Computed values

formula  system  functional  remark  result
aminated m-HfO2(001) with 3.8 bridging NH2/nm² and 3.8 bridging OH/nm²  S atom (bonded to H and C, and to Hf of the surface; accepting an H bond from N) of intact adsorbed EtSH, coverage 0.95 per nm²  HSE06 ΔSCF on r²SCAN+rVV10 geometries  not checked against measurements; the surface is metastable, as it has a lower form  core-level S 2p3/2 binding-energy shift (relative to S bonded to H and C in gaseous EtSH) -0.56 eV
bare (111)-oriented rhodium surface  S atom (bonded to 3 Rh of the surface) of reacted H2S (split into S (on Rh) and 2 × H (on Rh)), coverage 1.01 per nm²  r²SCAN ΔSCF on r²SCAN+rVV10 geometries  not checked against measurements; other products may be lower  core-level S 2p3/2 binding-energy shift (relative to S bonded to 2 H in gaseous H2S, after adding the adsorbate-free surface's work function) -3.43 eV; initial-state part of the S 2p3/2 shift (relative to S bonded to 2 H in gaseous H2S, after adding the adsorbate-free surface's work function) 1.36 eV; final-state (screening) part of the S 2p3/2 shift (relative to S bonded to 2 H in gaseous H2S, after adding the adsorbate-free surface's work function) -4.79 eV
bare Si(100) in the p(2×2) buckled-dimer reconstruction  S atom (in CH3S; bonded to C, and to Si of the surface) of reacted MeSH (split into CH3S (on Si) and H (on Si)), coverage 0.85 per nm²  r²SCAN ΔSCF on r²SCAN+rVV10 geometries  not checked against measurements; other products may be lower  core-level S 2p3/2 binding-energy shift (relative to S bonded to H and C in gaseous MeSH) -2.18 eV; initial-state part of the S 2p3/2 shift (relative to S bonded to H and C in gaseous MeSH) 0.55 eV; final-state (screening) part of the S 2p3/2 shift (relative to S bonded to H and C in gaseous MeSH) -2.73 eV
bare (111)-oriented copper surface  S atom (bonded to 2 C, and to Cu of the surface) of intact adsorbed thiophene, coverage 1.14 per nm²  RPBE ΔSCF on r²SCAN+rVV10 geometries  not checked against measurements  core-level S 2p3/2 binding-energy shift (relative to S bonded to 2 C in gaseous thiophene, after adding the adsorbate-free surface's work function) -0.96 eV
pristine TiN(100)  S atom (in F2S, which has no bond to the surface; bonded to 2 F) of reacted SF6 (split into F2S (with no bond to the surface) and 4 × F (on Ti)), coverage 0.86 per nm²  RPBE ΔSCF on r²SCAN+rVV10 geometries  not checked against measurements; other products may be lower; a charge-transfer final state, so the main line may lie higher  core-level S 2p3/2 binding-energy shift (relative to S bonded to 6 F in gaseous SF6, after adding the adsorbate-free surface's work function) -12.26 eV
bare Ru(0001)  S atom (bonded to 3 O and C) of intact adsorbed MeSO3H, coverage 0.99 per nm²  r²SCAN ΔSCF on r²SCAN+rVV10 geometries  not checked against measurements; at best metastable, as a reacted form is lower  core-level S 2p3/2 binding-energy shift (relative to S bonded to 3 O and C in gaseous MeSO3H, after adding the adsorbate-free surface's work function) -0.55 eV; initial-state part of the S 2p3/2 shift (relative to S bonded to 3 O and C in gaseous MeSO3H, after adding the adsorbate-free surface's work function) 2.09 eV; final-state (screening) part of the S 2p3/2 shift (relative to S bonded to 3 O and C in gaseous MeSO3H, after adding the adsorbate-free surface's work function) -2.64 eV
Ir(111)-(2×2) with 0.25 ML of O in fcc sites  S atom (in F2S; bonded to 2 F, and to O and Ir of the surface) of reacted SF4 (split into F2OS (with O from the slab, on Ir) and 2 × F (on Ir)), coverage 0.98 per nm²  r²SCAN ΔSCF on r²SCAN+rVV10 geometries  not checked against measurements; other products may be lower  core-level S 2p3/2 binding-energy shift (relative to S bonded to 4 F in gaseous SF4, after adding the adsorbate-free surface's work function) -4.17 eV; initial-state part of the S 2p3/2 shift (relative to S bonded to 4 F in gaseous SF4, after adding the adsorbate-free surface's work function) -0.41 eV; final-state (screening) part of the S 2p3/2 shift (relative to S bonded to 4 F in gaseous SF4, after adding the adsorbate-free surface's work function) -3.76 eV
Mo(110)-(2×1) with 0.5 ML of O in threefold hollow sites  S atom (bonded to 2 H, and to Mo of the surface) of intact adsorbed H2S, coverage 0.89 per nm²  RPBE ΔSCF on r²SCAN+rVV10 geometries  not checked against measurements; at best metastable, as a reacted form is lower  core-level S 2p3/2 binding-energy shift (relative to S bonded to 2 H in gaseous H2S, after adding the adsorbate-free surface's work function) -1.20 eV